Simulation summary

Q: What does r2SCAN give for B on In's site next to interstitial H in zinc-blende InP [F-43m] (charge +1, C3v symmetry, atom: the defect's B, with 3 P and 1 H as neighbours)?
A: The single-atom (Einstein) wavenumber (stiffest axis, with all other atoms held) is 587 cm-1, the single-atom (Einstein) wavenumber (middle axis, with all other atoms held) is 586 cm-1 and the single-atom (Einstein) wavenumber (softest axis, with all other atoms held) is 376 cm-1.

Q: What does transition-state theory on HSE06-D3(BJ)//r2SCAN+rVV10 give for the reaction O-H* + Si3H8 → O-SiH2(SiH3)* + SiH4 (first ligand exchange) on hydroxylated α-Al<sub>2</sub>O<sub>3</sub>(0001) (15.3 bridging OH nm⁻²) (periodic cell with a 1.37 nm² cross section) (remark: r2SCAN+rVV10 missed its lab check on barriers; this method's largest rise lies between other states)?
A: The log10 of the rate constant of crossing the barrier in s⁻¹ (from the adsorbed state, 300 °C) is -0.1 and the log10 of the rate constant of crossing the barrier in s⁻¹ (from the adsorbed state, 400 °C) is 1.7.